DFT results

With r2SCAN+rVV10 shifted to the HSE06 gap, we obtain for RbVOBr4 in C2 an optical absorption coefficient for vertical transitions at a wavelength of 589 nm of 4.6 per μm.
Calculations on gold(III) phosphate in C2/c with DFT-r2SCAN yield a principal EFG component Vzz at the Au site of -5.58 ×10²¹ V/m², a (Vxx − Vyy)/Vzz at the Au site of 0.86, a magnitude of e²qQ/h at the Au site of 73.9 MHz and a highest nuclear quadrupole resonance frequency of gold of 41.2 MHz.
With r2SCAN + SOC, we obtain for ScMoF6 in Fm-3m a MAE density of -0.0066 MJ/m³ and a MCA energy of -0.0055 meV per magnetic atom.
Calculations on a V_O center in dibarium trisilicate in P21/c (4e site (0.23, 0.23, 0.48)) with DD-RSH-CAM (remark: further charges may be stable) yield a (2+/0) charge transition level above the VBM of 5.01 eV and a (2+/0) charge transition level below the CBM of 3.75 eV.
With DFT-r2SCAN, we obtain for BaHg4 in I4/mmm a magnitude of e²qQ/h at the Hg site of 128 MHz and a highest nuclear quadrupole resonance frequency of mercury of 68.0 MHz.
Calculations on VPd2Pt4 in C2/m with r2SCAN + SOC yield a MAE density of 1.10 MJ/m³ and a MCA energy of 0.71 meV per magnetic atom.
With DFT-r2SCAN, we obtain for BaIn deposited on amorphous SiO2 (remark: a learned potential made the glass; the effective work function missed its lab check) an unrelaxed work of separation of 1.873 J/m^2.
Calculations on BaBiCr2O8 in C2/m with DFT-HSE06 yield a calculated band gap of 0.70 eV.
With DFT-r2SCAN, we obtain for AgCa2O6Os in R3 a spin wave stiffness parameter Dsw of 709 meV Å² and an Aex of 2.1 pJ/m.
Calculations on Br6RbSrV in P-31c with r2SCAN + SOC yield a MAE density of -0.18 MJ/m³ and a MCA energy of -0.36 meV per magnetic atom.
Calculations on S on F's site in cubic BaF2 in Fm-3m (in the growth that favours it most) with r2SCAN with HSE06 band edges (remark: further charges may be stable) yield a formation energy E_f of the defect with charge +3 for a Fermi level at the top of the valence band of -6.12 eV, a formation energy E_f of the defect with charge +2 for a Fermi level at the top of the valence band of -3.65 eV and a formation energy E_f of the defect with charge +1 for a Fermi level at the top of the valence band of -0.79 eV.
Calculations on O8Sr6Ta in Fm-3m with DFT-r2SCAN yield a calculated direct band gap of 0.32 eV and a calculated SOC-corrected band gap of 0.12 eV.
With DFT-r2SCAN, we obtain for Au-197 Mossbauer data on AgAu2Mg3 in P4/mmm a quadrupole splitting ΔEQ of Au of -0.21 mm/s, a principal EFG component Vzz at the Au site of -1.99 ×10²¹ V/m² and a (Vxx − Vyy)/Vzz at the Au site of 0.00.
Calculations on Ag2GeS4Sr in I222 with DFT-r2SCAN yield a one-dimensional rms displacement of Ag atoms at 298 K of 0.159 Å, a one-dimensional rms displacement of Sr atoms at 298 K of 0.131 Å, a one-dimensional rms displacement of Ge atoms at 298 K of 0.098 Å and a one-dimensional rms displacement of S atoms at 298 K of 0.115 Å.
Calculations on conduction electrons in tetradymite-type Sb2SeTe2 with r2SCAN + SOC (remark: The undoped crystal's own electrons and holes change the coefficient by 10 μV/K or more up to 10¹⁸ per cm³ at 300 K, up to 10¹⁹ at 600 K and up to 10¹⁹ at 900 K, and the second set's often at heavier doping and lower temperature too. Those values, of which some even have their sign reversed, hang on the gap, and on giving electrons and holes the same relaxation time. r2SCAN usually makes a gap too narrow. HSE06 gives these bands a gap of 0.03 eV) yield a Seebeck coefficient at 600 K and a carrier concentration of 1e+18 cm⁻³ of -59 uV/K.
With r2SCAN with HSE06 band edges, we obtain for a W_Ta center in Ba3NaO6Ta in R-3c (at the chemical potential limit most favorable to the defect) a formation energy E_f of the defect with charge +1 for a Fermi level at the top of the valence band of -3.60 eV, a formation energy E_f of the defect with charge 0 for a Fermi level at the top of the valence band of 0.36 eV, a formation energy E_f of the defect with charge -1 for a Fermi level at the top of the valence band of 4.73 eV and a formation energy E_f of the defect with charge -2 for a Fermi level at the top of the valence band of 9.52 eV.
With r2SCAN+rVV10, we obtain for Br6Cs2Hg2U in C2/m a principal EFG component Vzz at the Hg site of 8.10 ×10²¹ V/m² and a (Vxx − Vyy)/Vzz at the Hg site of 0.07.
With r2SCAN + SOC, we obtain for vanadium monoxide in Pmmn a MAE density of 0.091 MJ/m³ and a MCA energy of 0.011 meV per magnetic atom.
Calculations on conduction electrons in Ge2LaLi in Pnma with HSE06 + SOC yield a Seebeck coefficient at room temperature and a carrier concentration of 1e+18 cm⁻³ of 4 uV/K, a Seebeck coefficient at room temperature and a carrier concentration of 1e+19 cm⁻³ of 4 uV/K and a Seebeck coefficient at room temperature and a carrier concentration of 1e+20 cm⁻³ of 4 uV/K.
Calculations on F on O's site in BaNb2O6 in Pbam (site 4g at 0.09 0.35 0, in the growth that favours it most) with r2SCAN with HSE06 band edges (remark: further charges may be stable) yield a defect formation energy at mid-gap of -1.26 eV.
With r2SCAN+rVV10, we obtain for BiMg in C2/m a luminous transmittance T_lum for a 10 nm thin film of 37 %.
Calculations on Mg3Pd6Pt in P21/m with DFT-r2SCAN yield a principal EFG component Vzz at the Pt site of -4.22 ×10²¹ V/m² and a (Vxx − Vyy)/Vzz at the Pt site of 0.43.
With DFT-r2SCAN, we obtain for IrLa3Mg3Pt2 in P-62m a principal EFG component Vzz at the Pt site of 22.1 ×10²¹ V/m² and a (Vxx − Vyy)/Vzz at the Pt site of 0.00.
Calculations on AuO6PtSb in C2/c with DFT-r2SCAN yield an average volume of platinum atoms by Bader partitioning of 12.5 Å^3, an average volume of gold atoms by Bader partitioning of 17.2 Å^3, an average volume of antimony atoms by Bader partitioning of 9.4 Å^3 and an average volume of oxygen atoms by Bader partitioning of 12.2 Å^3.
Calculations on CoGeY2 in Amm2 with r2SCAN + SOC yield a local orbital moment on Ge for spin quantisation along the a axis of 0.005 μ_B.
With r2SCAN+rVV10, we obtain for Au-197 Mossbauer data on AuInTe3Zr in P21/m a quadrupole splitting ΔEQ of Au of 0.44 mm/s, a principal EFG component Vzz at the Au site of 4.05 ×10²¹ V/m² and a (Vxx − Vyy)/Vzz at the Au site of 0.42.
Calculations on B2 VRu in Pm-3m with DFT-r2SCAN yield a spin wave stiffness parameter Dsw of 1550 meV Å² and an Aex of 18 pJ/m.
With DFT-r2SCAN, we obtain for HfPt2Si in Cmcm a (Vxx − Vyy)/Vzz at the Si site of 0.37.
With r2SCAN+rVV10, we obtain for the orthorhombic Ta3N5(110)/trigonal GeO2(10-10) interface an interfacial work of separation of 1.91 J/m^2 and a potential step due to the interface dipole of -0.97 eV.
Calculations on Hg2La in P6/mmm with DFT-r2SCAN yield a principal EFG component Vzz at the Hg site of 30.9 ×10²¹ V/m² and a (Vxx − Vyy)/Vzz at the Hg site of 0.00.
With DFT-r2SCAN, we obtain for Ir-193 Mossbauer data on AgF6IrLi in C2/c a quadrupole splitting ΔEQ of Ir of -6.15 mm/s, a principal EFG component Vzz at the Ir site of -39.8 ×10²¹ V/m² and a (Vxx − Vyy)/Vzz at the Ir site of 0.12.
With r2SCAN+rVV10 shifted to the HSE06 gap, we obtain for I2Rb in I4/mmm an ordinary-ray index of refraction at a wavelength of 589 nm of 1.81 and a refractive index along the c axis at 589 nm of 7.42.